Ru2Al3 (space group I4/mmm), Bi migration by the vacancy mechanism, on Al's site, paired with a vacancy of Al; r²SCAN; Bader charge of Bi (in the lowest state): 0.28 e; magnetic moment of Bi (in the lowest state): 0 μB; relaxation volume (in the lowest state): 4.2 Å³; shortest Bi-Ru distance (in the lowest state): 2.64 Å; shortest Bi-Al distance (in the lowest state): 2.99 Å
(V_O + 2H) defect near the interface of orthorhombic Hf0.5Zr0.5O2(100) on an amorphous Al2O3 layer, 0.7 Å into the amorphous Al2O3 from interface 1; HSE (remark: one site in one model; this method missed its lab check); isotropic Zr-91 hyperfine coupling of the atom with the most spin (charge state +1): 59.0 MHz
vapor-phase abstraction reaction of SiH3N(CH3)2 with bromine atoms producing SiH3N(CH2)(CH3) and HBr; collision-limit rate theory on PBE0-D3(BJ)//ωB97X-D3(BJ) (remark: no saddle was found, and the real rate may be far lower); log10 of an upper bound on the rate constant in cm³ molecule⁻¹ s⁻¹ (100 °C, high-pressure limit): -9.6; log10 of an upper bound on the rate constant in cm³ molecule⁻¹ s⁻¹ (200 °C, high-pressure limit): -9.5; log10 of an upper bound on the rate constant in cm³ molecule⁻¹ s⁻¹ (300 °C, high-pressure limit): -9.4; log10 of an upper bound on the rate constant in cm³ molecule⁻¹ s⁻¹ (400 °C, high-pressure limit): -9.4
w-AlN, Mn incorporated on the Al sublattice (Mn_Al), charge -1, spin 5/2, about C3v symmetry, nucleus: Al with 4 N at 1.84 to 1.91 Å, 3.08 Å from the atom with the most spin, mean of 3 alike; HSE (remark: the isotropic part lacks core polarization); isotropic ²⁷Al hyperfine coupling a: 1.85 MHz; axial ²⁷Al hyperfine coupling b (A∥ = a + 2b): 0.60 MHz
amorphous HfO2 on amorphous In3GaZn2O8, O atom (bonded to 3 Hf at 2.14 to 2.24 Å and 1 In at 2.29 Å; 0.5 Å into the amorphous HfO2 from the interface) in a stack; HSE06 ΔSCF (remark: atoms' shifts narrowly missed their lab check; one small model of the interface); core-level O 1s binding-energy shift (relative to the mean line inside the amorphous HfO2): 0.57 eV
Hf2Si2O5N2 glass, reaction Hf-O + NH3 → Hf-NH2 + H-O of one molecule with one Hf-O bond, at one 2.33 Å bond picked as typical, with the attacked Hf bonded to 5 O and 2 N, and the leaving O to 1 Si and 2 Hf at angles of 87° and 108° to the bond; transition-state theory on r2SCAN+rVV10 (remark: not checked against measurements; a learned potential made the glass; other bonds change too; may be several orders of magnitude too high; the search is unsure in glasses with a metal; includes the molecule's move from another atom, where it may react more easily; the attacked bond doesn't fully break; no tunnelling or back reaction); log10 of the rate constant in s⁻¹ (once the molecule is beside the bond, 25 °C): -9.0
shorted capacitor of polar (Pca21) Hf0.5Zr0.5O2 (001) on Ti-ended TiN(111) and under Al(111), 8 cation planes thick, ordered alloy, rock-salt TiN and fcc Al strained to fit the film, abrupt single-domain model, polarization counted from cubic fluorite, polarized away from the top interface; LDA on r2SCAN+rVV10 geometries (remark: the same calculation in HSE06 missed its lab check; the top electrode is strained by up to 6.9%; an electrode reconstructed; the film became distorted at an interface); electron barrier (interface that the polarization points away from): 1.02 eV; electron barrier (interface that the polarization points toward): 0.28 eV; hole barrier (interface that the polarization points away from): 2.91 eV; hole barrier (interface that the polarization points toward): 3.65 eV
m-HfO2, Lu–F complex (Lu_Hf–F_O), on the O site with 3 Hf neighbours at a mean 2.08 Å, net spin 0 μB at charge 0 and 1 μB at charge -1; DD-r2SCAN (remark: depends on the cell's size); transition level above valence band (0/-1): 6.18 eV; transition level below conduction band (0/-1): 0.40 eV
amorphous In-Ga-Zn oxide (In:Ga:Zn = 3:1:2), O atom (bonded to 1 In, 1 Ga and 1 Zn; to 2 In, 1 Ga and 1 Zn without the defect; 3.42 Å from the defect) at an O vacancy with one H 2.1 Å away (charge -1; as H on metal; the missing O was bonded to 3 In; the metals nearest to the vacant site are In at 1.8 Å, In at 2.1 Å, In at 2.5 Å, In at 3.7 Å and In at 3.7 Å); r²SCAN (remark: such values missed their lab check; a learned potential made the glass; the structure isn't a minimum in HSE06; it may ionize in a larger cell; metals trap two of the electrons, and in HSE06 such forms are almost never as stable as charge +1; the sign means little, as η is near 1); quadrupole coupling C_Q of ¹⁷O: -4.30 MHz; field-gradient asymmetry η: 0.94
α-quartz SiO2 (space group P3221), interstitial F, net spin 0 μB at charge +1 and 1 μB at charge 0, in a metastable form at charge 0; HISS (remark: the same atoms are lower as another defect; a lower electronic state was found; such values missed their lab check); relaxation energy (charge +1, from the geometry of charge 0): 3.12 eV; Huang Rhys factor (charge +1, from the geometry of charge 0): 38; effective phonon energy (charge +1, along the +1/0 configuration coordinate): 80 meV; relaxation energy (charge 0, from the geometry of charge +1): 5.14 eV; Huang Rhys factor (charge 0, from the geometry of charge +1): 110; effective phonon energy (charge 0, along the +1/0 configuration coordinate): 45 meV
gas-phase protolysis Zr(N(CH3)2)4 + CH3OH → Zr(N(CH3)2)3(CH3O) + HN(CH3)2; ωB97M-V//ωB97X-D3(BJ); Eckart tunneling factor at the highest transition state (100 °C): 1; Eckart tunneling factor at the highest transition state (200 °C): 1; Eckart tunneling factor at the highest transition state (300 °C): 1; Eckart tunneling factor at the highest transition state (400 °C): 1
hexagonal GaN, vacancy–Be complex (V_Ga–Be_Ga), charge -2, spin 1, about C1 symmetry, nucleus: N with 1 Be at 1.76 Å and 2 Ga at 1.92 to 1.93 Å, with the most spin; HSE; isotropic ¹⁴N hyperfine coupling a: 16.0 MHz; axial ¹⁴N hyperfine coupling b (A∥ = a + 2b): 19.6 MHz; quadrupole coupling eQVzz/h of ¹⁴N: 4.44 MHz; field-gradient asymmetry η: 0.29; net spin on the atom (in its Voronoi cell): 0.871 electrons; net s spin on the atom (in its PAW sphere): 0.022 electrons
β-Si3N4(0001) surface with 6.0 OH/nm² and 6.0 NH/nm², reaction O-H* + InMe3 → O-InMe2* + CH4 (first ligand exchange), 1.50 nm² cell; r2SCAN+rVV10 (remark: not checked against measurements); adsorption energy before reaction (negative if bound): -0.81 eV; reaction energy (from the separated reactants to the separated products): -1.51 eV; reaction energy (from the separated reactants to the separated products, at the best site found): -1.56 eV; reaction energy (from the separated reactants to the adsorbed products, before desorption): -1.75 eV; desorption energy of the gaseous product: 0.24 eV
BN (space group F-43m), C on N's site, net spin 0 μB at charge +1 and 1 μB at charge 0; DD-r2SCAN; transition level above valence band (+1/0): 0.61 eV; transition level below conduction band (+1/0): 6.07 eV
non-crystalline In-Zn oxide of metal composition In:Zn = 1:2, O atom (bonded to 1 In and 3 Zn; 2.34 Å from the defect) at an O vacancy holding one H (charge +1; as H on metal; the missing O was bonded to 5 Zn; nearest metals Zn at 1.9 Å, Zn at 2.0 Å, Zn at 2.1 Å, Zn at 2.4 Å and Zn at 2.5 Å); HSE06 on r2SCAN geometries (remark: such values missed their lab check; a learned potential made the glass); quadrupole coupling C_Q of ¹⁷O: 3.38 MHz
[Sn(NH3)(H2O)4]²⁺ dissolved in water, roughly square pyramidal, singlet; B3LYP-D4/C-PCM with no outer waters; bond length from Sn to ammonia: 2.301 Å; shortest bond length from Sn to water: 2.450 Å; longest bond length from Sn to water: 2.607 Å